DFT results

post-reaction complex of the gas-phase protolysis Hf(N(CH3)2)4 + N2H4 → Hf(N(CH3)2)3(NH2NH) + HN(CH3)2, spin singlet / ωB97X-D3(BJ) / r_Hf–N (bond cleaved in the reaction): 2.49 Å / Mayer bond order for the hafnium–nitrogen bond that undergoes cleavage in the reaction: 0.27 / r_H–N (bond cleaved in the reaction): 3.02 Å / Mayer bond order for the hydrogen–nitrogen bond that undergoes cleavage in the reaction: 0.00 / r(Hf–N) for the bond made in the reaction: 2.12 Å / MBO(Hf–N) for the bond formed during the reaction: 1.23
product complex of the gas-phase ligand exchange Hf(N(CH3)2)4 + SiH(CH3)3 → HfH(N(CH3)2)3 + Si(CH3)3(N(CH3)2), spin singlet / ωB97X-D3(BJ) / r_Hf–N (bond cleaved in the reaction): 2.42 Å / Mayer bond order for the hafnium–nitrogen bond that undergoes cleavage in the reaction: 0.29 / r_Si–H (bond cleaved in the reaction): 2.89 Å / Mayer bond order for the silicon–hydrogen bond that undergoes cleavage in the reaction: 0.03 / r(Hf–H) for the bond made in the reaction: 1.90 Å / MBO(Hf–H) for the bond formed during the reaction: 0.94